DFT results

Task: estimate the r2SCAN+rVV10 with HSE06 band edges result for P-6m2 NbN(10-10) on Imma BaPbO3(121) (remark: this method failed a lab check: a barrier's change between two metals on one substrate).
Answer: electron Schottky barrier -1.30 eV and hole Schottky barrier 1.82 eV

Task: estimate the r2SCAN with HSE06 band edges result for the Ge(110)–ScGa3 interface (remark: this method failed its lab check).
Answer: electron Schottky barrier 0.44 eV and hole Schottky barrier 0.21 eV

Q: What does r2SCAN+rVV10 give for the tetragonal ZrH2(112)/HfO2(001) [Pbca] interface?
A: The minimum atom–atom distance between film and substrate is 2.13 Å and the interface dipole potential is -1.04 eV.

Task: estimate the r2SCAN with HSE06 band edges result for ScZn12 on GaAs(110) (remark: this method failed its lab check).
Answer: electron Schottky barrier 0.52 eV and hole Schottky barrier 0.71 eV

Task: estimate the r2SCAN+rVV10 result for the monoclinic Ni3Sn4(001)/tetragonal Cu2CdGeSe4(001) interface.
Answer: minimum atom–atom distance between film and substrate 2.43 Å and interface dipole potential -0.06 eV

Q: What does r²SCAN give for Sb substituting for Si at the type-A CoSi2(111)/Si(111) interface (0.65×10¹⁴/cm²) (remark: the contact is strongly strained; an idealized interface; this method failed its lab check)?
A: The E_seg (from bulk Si) is -0.34 eV and the ΔE_seg (CoSi2 bulk → interface) is -0.71 eV.

Task: estimate the r2SCAN+rVV10 result for I-42d AgGaSe2(110) on I-42d AgInS2(110), fit 2.
Answer: W_sep 1.05 J m-2, d_min across the interface 2.29 Å and interface dipole energy -0.04 eV

Q: What does r2SCAN+rVV10 give for a PtSeTe/MoSeTe heterobilayer?
A: The interlayer binding energy is 15.60 meV/Å^2, the vdW gap width is 3.896 Å and the interface dipole energy is 0.108 eV.

Q: What does r2SCAN+rVV10 with HSE06 band edges give for rosiaite-type PbSb2O6(11-20) covered by cubic TiIr3(111) (remark: this method failed a lab check: a barrier's change between two metals on one substrate)?
A: The electron Schottky barrier is 0.90 eV and the hole Schottky barrier is 2.32 eV.

Q: What does a dielectric-dependent hybrid + spin-orbit coupling give for the SrSnO3/LaLuO3 heterojunction, pseudomorphic on BaSnO3(001)?
A: The hole barrier from the first layer into the second layer is -0.852 eV, the theoretical band gap of the first layer is 3.928 eV and the theoretical band gap of the second layer is 6.608 eV.

Task: estimate the r2SCAN+rVV10 result for the monoclinic Al2Ge2O7(100)/tetragonal Ca3BN3(110) interface.
Answer: W_sep 1.15 J m-2, minimum atom–atom distance between film and substrate 1.89 Å and interface dipole potential 3.83 eV

Q: What does r²SCAN give for a-HfO2 covered by largely disordered Ba3Ni, with 2 O/nm² at the interface (remark: a learned potential made the glass)?
A: The metal work function after separation from the dielectric is 2.502 eV and the unrelaxed work of adhesion is 2.659 J m-2.

Q: What does r²SCAN give for Zr3Cu4Si2 on 4H-SiC(000-1)?
A: The specific interface energy γi is 1.01 J m-2.

Task: estimate the r2SCAN+rVV10 result for the tetragonal Nb3B2(110)/hexagonal Pd2Si(0001) interface.
Answer: W_sep 3.96 J m-2, minimum atom–atom distance between film and substrate 2.16 Å and work function of the film minus that of the substrate -0.92 eV

Q: What does r2SCAN+rVV10 give for Ni(111) on SrO-ended SrTiO3(001) (cubic perovskite structure) (remark: this method failed a lab check: a work of adhesion's change between two substrates)?
A: The W_sep is 1.03 J m-2, the work of adhesion (capped at twice the metal surface energy) is 1.03 J m-2 and the contact angle is 126 deg.

Q: What does r2SCAN+rVV10 give for the rutile RuO2(110)/cubic CoSi(100) interface?
A: The W_sep is 2.41 J m-2, the minimum atom–atom distance between film and substrate is 1.64 Å and the work function of the film minus that of the substrate is 0.88 eV.